First-principles data

a (100)-oriented TiIrO4 surface in I-4m2, No. 119 (t_film = 3.9 Å) was studied in PBE, where its vacuum work function equals 6.17 eV.

Within PW91, the (11-20) surface of Zn2SeTe in P3m1 (4.1 Å film) is found to have an electron affinity χ of 2.83 eV.

Within rev-vdW-DF2, a (11-20)-oriented ScAuGe surface in P63mc, No. 186 (t_film = 8.6 Å) is found to have an electron affinity χ of 4.28 eV.

Within PBE, a neutral N vacancy (site 3 of 8) in GeSi2N4 in Pm (28-atom cell, from the pure elements) is found to have an E_form of 5.27 eV.

Ga substituting for Zn in MgZnF4 in Cmmm (under -2% of biaxial strain in the (001) plane ({001} on the underlying tetragonal axes), 1 in 4) was studied in SevenNet-0 (machine-learned potential), where its substitutional energy equals 0.60 eV.

Cadmium substituting for indium (Cd_In) (next to 3 As and 3 P) in In3P2As in P-3m1, No. 164 (8.33% Cd doping) was studied in PBEsol, where its DOS near E_F (about ±0.4 eV) equals 0.458 states/eV per atom.

Within AM05, TiN is found to have a DOS near E_F (about ±0.2 eV) of 0.413 states/eV per atom and a Fermi velocity averaged over the Fermi surface of 7.226 10⁵ m/s.

Within LDA, a (110)-oriented Pb6S3SeTe2 surface in P2/m, No. 10 (t_film = 7.6 Å) (remark: doubtful: it includes the strain energy of another functional's geometry) is found to have a surface energy per unit area of 0.55 J/m².